Computed values

W$_6$B$_3$C (space group Amm2, No. 38); MACE-MPA-0 (machine-learned potential) (remark: without LO-TO splitting); top zone-centre optical mode 542 1/cm
Zr$_4$N$_2$AsSb (space group P-6m2, No. 187); LAK; density of electronic states g(E) within roughly 0.2 eV on either side of the Fermi level 0.348 states/eV per atom
BaRuAs (space group P4/nmm), +1% biaxial strain in the (001) plane; DFT (PBEsol); lowest zone-centre optic mode frequency (negative when imaginary) 65.02 1/cm
CsRbMg3SiAs4 (space group P2); PET-OMat-S (machine-learned potential); formation energy -0.55 eV per atom
K2CdSnBr6 (space group R3); PBEsol+D3(BJ); calculated bandgap 1.60 eV
Sr-Ca-La-Pt compound SrCaLa$_2$Pt$_8$ (space group C2/m, No. 12); HSE06 hybrid DFT; density of electronic states g(E) within roughly 0.4 eV on either side of the Fermi level 0.519 states/eV per atom
Ag$_4$C$_2$S$_5$O (space group P1, No. 1); r2SCAN meta-GGA; formation energy -0.10 eV per atom
SrCu$_2$O$_3$ (strontium copper oxide) (space group Cmmm, No. 65); DFT (PBEsol); lowest zone-centre optic mode frequency (negative when imaginary) 104.0 1/cm
Ti$_2$Pt$_2$PbSi (titanium platinum lead silicide) (space group P-4m2, No. 115); PET-OMAD-S (machine-learned potential); C$_{44}$ 70.57 GPa; polycrystalline Poisson's ratio ν (Hill average) 0.322; polycrystalline longitudinal elastic wave velocity v$_l$ 4.604 km s⁻¹; v$_t$ (polycrystal) 2.359 km s⁻¹; Debye temperature Θ$_D$ from the average sound velocity 297.6 K
AlNb$_4$SiN$_2$ (space group P-6m2, No. 187); r2SCAN meta-GGA; formation energy -0.78 eV per atom
SrO$_3$ (strontium oxide) (space group Aea2, No. 41), sheared by +4.5% between the [100] and [010] axes; M11; calculated min. direct gap 10.19 eV
NbCrBa$_2$SO$_5$ (space group I4mm, No. 107); r2SCAN meta-GGA (remark: not the ground state); highest zone-center phonon frequency of the computed cell 687.6 1/cm; largest on-site spin moment 2.603 Bohr magnetons
A15-type V$_3$Ge, -1% uniaxial deformation along [001]; r2SCAN meta-GGA; density of electronic states g(E) within roughly 0.2 eV on either side of the Fermi level 1.367 states/eV per atom; elastic strain energy 0.278 meV atom⁻¹; applied uniaxial stress (σ > 0 for tension) -1.566 GPa
Cd3Hg5S6Se2 (space group P3m1); r2SCAN meta-GGA; density 6.585 g/cm³; mean nearest-neighbor separation 2.571 angstrom; lattice parameter a 4.222 angstrom; cell parameter along the c axis 27.62 angstrom; mean distance between the mercury site and the 4 closest atoms 2.589 angstrom
Al-W compound Al$_2$W$_5$ (space group R-3m, No. 166); DFT (PBEsol); C$_{33}$ 458.6 GPa; C$_{44}$ 45.73 GPa; polycrystalline Poisson's ratio ν (Hill average) 0.346; polycrystalline longitudinal elastic wave velocity v$_l$ 4.682 km s⁻¹; v$_t$ (polycrystal) 2.273 km s⁻¹; Debye temperature Θ$_D$ from the average sound velocity 305.7 K
Ag-Sn compound AgSn$_5$ (space group Cmmm, No. 65); r2SCAN meta-GGA; lowest zone-centre optic mode frequency (negative when imaginary) -27.06 1/cm
KNaLi2S2 (space group P4mm); HSE06 hybrid DFT; calculated bandgap 3.69 eV
NaKPdC$_2$ (sodium potassium palladium carbide) (space group P3m1, No. 156); EV93; mean electronic dielectric constant ε$_∞$ 5.527; isotropically averaged refractive index n(λ → ∞) 2.351
Cr-Mo-Fe compound Cr$_2$MoFe (space group R-3m, No. 166); r2SCAN meta-GGA (remark: doubtful); net magnetization 0.00 Bohr magnetons per atom
ZnMgGeO$_4$ (space group Imma, No. 74); r2SCAN meta-GGA; orientationally averaged effective hole mass (harmonic average) 0.944 m_0
Ruddlesden-Popper ZrBa$_2$O$_4$ (space group I4/mmm, No. 139); HSE06 hybrid DFT; calculated bandgap 4.63 eV
Mg-Pd-Al compound MgPd$_2$Al (space group Fm-3m, No. 225); MVS; density of electronic states g(E) within roughly 0.2 eV on either side of the Fermi level 0.358 states/eV per atom; average v$_F$ 9.749 10⁵ m/s
La$_3$Te$_2$S (space group P-3m1, No. 164), 6 GPa; DFT-LDA; mean atomic volume 27.1 Å^3/atom
NaIrTe$_2$ (sodium iridium telluride) (space group P6$_3$/mmc, No. 194), +1.5% equibiaxial strain in (0001); PET-OMat-S (machine-learned potential) (remark: without LO-TO splitting); top zone-centre optical mode 167 1/cm